Simulation summary

MgRuAs (P4/nmm) by MACE-MPA-0 (machine-learned potential) → stiffness matrix element C44 29.91 GPa, Poisson's ratio (Voigt–Reuss–Hill average) 0.304, polycrystalline longitudinal sound velocity 5.024 km s⁻¹, transverse sound velocity vt of the polycrystalline aggregate 2.666 km s⁻¹, ΘD (elastic) 343.4 K
InScMgCa (F-43m, No. 216) by SOGGA → stiffness matrix element C44 51.32 GPa, Poisson's ratio (Voigt–Reuss–Hill average) 0.237, polycrystalline longitudinal sound velocity 4.841 km s⁻¹, transverse sound velocity vt of the polycrystalline aggregate 2.842 km s⁻¹, ΘD (elastic) 323.1 K
GaPt2Ag4Ge (P-6m2, No. 187) by SevenNet-l3i5 (machine-learned potential) → stiffness matrix element C44 26.33 GPa, Poisson's ratio (Voigt–Reuss–Hill average) 0.398, polycrystalline longitudinal sound velocity 3.516 km s⁻¹, transverse sound velocity vt of the polycrystalline aggregate 1.448 km s⁻¹, ΘD (elastic) 186.3 K
Zn3RhPt2Zr3 (P-62m, No. 189) by PET-OMAD-S (machine-learned potential) → stiffness matrix element C44 77.89 GPa, Poisson's ratio (Voigt–Reuss–Hill average) 0.331, polycrystalline longitudinal sound velocity 4.612 km s⁻¹, transverse sound velocity vt of the polycrystalline aggregate 2.318 km s⁻¹, ΘD (elastic) 303.0 K